Simulation summary

We ran r²SCAN with HSE06 band edges on a bromine substitutional on phosphorus (BrP) in zinc-blende boron phosphide (F-43m) and found that its ZPL energy for electron capture by the +2 charge state is 1.09 eV. We ran r²SCAN with HSE06 band edges + a polaron self-interaction correction on a bismuth substitutional on zinc (BiZn) in MgZn3Se4 (P-43m) (ordered phase of the alloy) and found that its ZPL (h⁺ capture at q = 0) is 1.94 eV, its reorganization energy for hole capture by the q = 0 defect is 0.77 eV, its mean energy of the phonons coupled to hole capture by a centre of charge 0 is 15 meV, its lower bound on the Huang–Rhys factor S for hole capture in charge state 0 is 52.3, its classical hole capture barrier from the configuration coordinate diagram (initial charge 0) is 0.44 eV and its luminescence band width at room temperature for capture of a hole by the defect with charge 0 is 0.48 eV.